| Crystal | System | Method | Remark | (+1/-1) charge transition level above the a-La2O3 VBM [eV] |
|---|---|---|---|---|
| interstitial hydrogen near the interface between amorphous La2O3 and the underlying amorphous SiO2 | host a-La2O3, depth from interface 1: 4.0 Å, bonded neighbors: 1 O at q = +2, 2 La at q = -1 | r2SCAN | one site in one model; its depth differs with its charge; the same calculation in HSE06 missed its lab check | 2.46 |